DFT results

CHCHCH adsorption on Ni-terminated δ-Ni2Si(100), axes ordered b < a < c / r2SCAN+rVV10//rev-vdW-DF2 (remark: the same calculation in rev-vdW-DF2 missed its lab check) / E_form using CH4 gas and H2 gas as references: 3.37 eV
amorphous SiO2 with 4.1 OH per 100 Å² of surface, reaction [C4H10O2Si]H* + MoO2Cl2 → [C4H10O2Si]MoO2Cl* + HCl at a full inhibitor layer of butyltrihydroxysilane (bound by Si(nBu)(OH)3 + H* → SiC4H11O2* + H2O; 2.8 per nm²), less one molecule per cell,, 1.45 nm² cell / r2SCAN+rVV10 (remark: not checked against measurements; one patch of a glass that a learned potential made; the slab has a lower form) / reaction energy to the adsorbed products, relative to the separated reactants: -0.80 eV
OH-terminated a-MoO3 (4.1 OH/nm²) as a model for molybdenum native oxide, HfCl4 adsorbed on a full inhibitor layer of acetic acid (bound by AcOH + OH* → C2H3O2* + H2O; 4.1 per nm²), 1.46 nm² cell / optB88-vdW//r2SCAN+rVV10 (remark: not checked against measurements; a structure isn't fully relaxed; includes a rearrangement of the surface; one patch of a glass that a learned potential made; the reference layer relaxed to a lower form) / adsorption energy for molecular (undissociated) adsorption, negative if favorable: -1.25 eV
(-111)-oriented monoclinic HfO2 after surface hydroxylation (2.3 × 10¹⁴ terminal and 2.3 × 10¹⁴ bridging OH groups/cm²), O atom (in C6H18HfN3O3; bonded to 2 O) of the adsorbed product of the step O-Hf(NMe2)3* + O3 → O-Hf(NMe2)2(NMeCH2-OOOH)* (earlier: Hf(NMe2)4 binds at O-H and loses NMe2 as HNMe2), coverage 0.76 per nm² / r2SCAN on r2SCAN+rVV10 geometries (remark: the product may have lower forms) / O Bader charge (ground state): -0.05 e
the gas-phase dissociative electron attachment e⁻ + GeCl3(NH2) → GeCl2(NH2)⁻ + Cl / r2SCAN-D4//ωB97X-D3(BJ) (remark: not checked against measurements) / thermochemical onset at 0 K: 0.80 eV
RuO4 on the AlN(0001) surface with 3/4 ML NH2 and 1/4 ML NH3 on the top Al atoms, coverage 1.00 per nm², intact / r2SCAN+rVV10 (remark: the gap nearly closes, so it's sensitive to the cell and method; the slab has an unscreened polarization field) / sum of the net atomic Bader charges over the adsorbate: -0.20 e / vacuum-level change caused by the adsorbate: 0.54 eV
F_O in the TiN(001)–m-HfO2(010)–TiN(001) capacitor stack with 3.7 surplus O per nm², 2.0 Å from the electrode's outer plane at interface 1, at a site bonded to 2 Hf + 1 Ti, 9.4×10¹³ per cm² / LAK (remark: one site in one model; not checked against measurements) / formation energy at the metal gate Fermi level, chemical potentials from F2 and O2 molecules: -0.23 eV
gas-phase dissociative electron attachment e⁻ + AlF3(PMe3) → AlF2(PMe3) + F⁻ / PBE0-D3(BJ)//ωB97X-D3(BJ) (remark: not checked against measurements) / thermochemical onset at 0 K: 3.60 eV
P on Se's site in free-standing monolayer 1T-ZrSe2 / HSE06 (remark: depends on the cell's size; a lower bound, as the guest's own compounds aren't counted; not checked against measurements) / zero-charge formation energy under zirconium-rich conditions, with phosphorus from black phosphorus: 0.06 eV / zero-charge formation energy under selenium-rich conditions, with phosphorus from black phosphorus: 2.41 eV
Si-H scission by HF2⁻ (aq., SiH(GeH3)F-H cluster for SiGe), 3 further explicit waters, etchant at 1 mol/L, associative path / DLPNO-CCSD(T)/CBS//B3LYP-D4 plus ωB97M-V/SMD solvation (remark: this method missed its lab check; the change with temperature is unreliable) / log10 k (Eyring, per bond, k in s⁻¹, 80 °C, 1 M etchant): 1.8
the reaction Ru(cymene)(chd)* → Ru(cyclo[C(C(CH3)2)CHCHC(CH3)CHCH])(chd)* + H* on Ru(0001) precovered with 0.6 cymene per nm², 1.59 nm² cell, chd: 1,3-cyclohexadiene, cymene: p-cymene / r2SCAN+rVV10//rev-vdW-DF2 (remark: the same calculation in rev-vdW-DF2 missed its lab check on clean surfaces' barriers) / intrinsic activation energy of the surface step, from the adsorbed reactant: 0.25 eV / ΔETS relative to the clean surface (gas-phase reference for both): 0.40 eV
gaseous GeCl2(OH), name: dichloro(hydroxo)germanium / B2GP-PLYP-D3(BJ)//ωB97X-D3(BJ) (remark: not checked against measurements) / IE_v: 9.39 eV / adiabatic ionization energy: 8.21 eV / EA_vert: 2.44 eV / adiabatic electron affinity Eea: 3.49 eV / E(neutral) − E(anion) at the anion's equilibrium geometry: 4.35 eV
Be4B (space group P4/nmm), r2SCAN structure / HSE06 / (ρ₀λ)_a, constant mean free path: 11.5 ×10⁻¹⁶ Ω m² / c-axis ρ₀λ figure of merit in the constant-mean-free-path approximation: 27.0 ×10⁻¹⁶ Ω m² / resistivity scaling figure of merit ρλ (constant-λ approximation, from orientation-averaged σ): 14.2 ×10⁻¹⁶ Ω m²
neutral aqueous hydrolysis of Ge(SiH3)2(OH)–SiH3 (a cluster mimicking SiGe) at the Ge–Si bond, 3 further explicit waters, in pure water, direct path with no adduct / PBE0-D3(BJ)/SMD//B3LYP-D4 (remark: this method missed its lab check; ωB97M-V's barriers for Ge and SiGe are far above those from measured etch rates) / maximum Gibbs energy rise from the reactants or any minimum to a later transition state at 25 °C: 159.8 kJ mol⁻¹ / log10 k (Eyring, per bond, k in s⁻¹, 25 °C, pure water): -15.2
gaseous AlMe2(CH2SiMe3), name: dimethyl(trimethylsilylmethyl)aluminium / binary-encounter-Bethe (BEB) theory on Hartree-Fock orbitals with an ωB97M-V threshold (remark: not checked against measurements) / Maxwell-averaged electron ionisation rate coefficient ⟨σv⟩ at Te = 2 eV: 5.2e-16 m³/s / Maxwell-averaged electron ionisation rate coefficient ⟨σv⟩ at Te = 3 eV: 4.4e-15 m³/s / Maxwell-averaged electron ionisation rate coefficient ⟨σv⟩ at Te = 5 eV: 3e-14 m³/s / Maxwell-averaged electron ionisation rate coefficient ⟨σv⟩ at Te = 10 eV: 1.6e-13 m³/s
ScF3(100) at its fivefold site, reaction Sc(NMe2)* + 2 F* → Sc vacancy + ScF2(NMe2)(g) at a top Sc atom (originally bonded to 5 F), 1.62 nm² cell / r2SCAN+rVV10 (remark: not checked against measurements; a state may be metastable; the vacancy's form may be peculiar to r2SCAN+rVV10) / ΔE_des of the etch product: 5.52 eV